DFT results

We ran HSE06+D3(BJ) on an interstitial H atom close to the interface of amorphous HfO₂ with single-layer WS₂ (6.0 Å into the amorphous HfO2 from interface 1, bonded to 1 O at charge +1, bonded to 2 Hf at charge -1) (remark: one site in one model; one charge is only metastable; not converged with the cell's size; its depth differs with its charge; this method missed its lab check) and found that its thermodynamic charge-state transition energy (+1/-1) measured from the valence band top of amorphous HfO₂ is 4.12 eV and its depth of the (+1/-1) defect level below the conduction band edge of amorphous HfO₂ is 1.44 eV.

When an O vacancy with added N near the interface of amorphous HfO2 on amorphous SiO2 (1.2 Å into the amorphous HfO2 from interface 1) is calculated with HSE06 hybrid DFT (remark: one site in one model; a metastable level; this method missed its lab check), the thermodynamic charge-state transition energy (0/-1) measured from the valence band top of amorphous HfO₂ is 1.95 eV.

We ran HISS on an O vacancy near the interface of amorphous HfO2 on amorphous Al2O3 (0.9 Å into the amorphous HfO2 from interface 1, at a site bonded to 1 Al + 2 Hf) (remark: one site in one model; a metastable level in HSE06; a nearby site is lower; a lower state of another sort isn't counted; the same calculation in HSE06 missed its lab check) and found that its thermodynamic charge-state transition energy (+1/0) measured from the valence band top of amorphous HfO₂ is 3.80 eV.

When a Mo vacancy near the interface of amorphous HfO2 on monolayer MoS2 (3.1 Å into the monolayer MoS2 from interface 2, at a site bonded to 6 S) is calculated with HSE06+D3(BJ) (remark: one site in one model; the carrier is trapped on other atoms nearby; not converged with the cell's size; this method missed its lab check), the thermodynamic charge-state transition energy (-1/-2) measured from the valence band top of amorphous HfO₂ is 2.37 eV and the depth of the (-1/-2) defect level below the conduction band edge of amorphous HfO₂ is 3.18 eV.

We ran HSE06 hybrid DFT on a near-interface O interstitial at HfO₂ on GaN(0001) (5.4 Å into the GaN from interface 2, the N face, (000-1), of GaN against HfO2, bonded to 4 Ga at charge +2, bonded to 2 Ga + 1 N at charge 0) (remark: one site in one model; a metastable level; includes a wider rearrangement of the stack; the defect moves or rebonds away from this site; this method missed its lab check) and found that its thermodynamic charge-state transition energy (+1/0) measured from the valence band top of amorphous HfO₂ is 1.94 eV and its depth of the (+1/0) defect level below the conduction band edge of amorphous HfO₂ is 3.62 eV.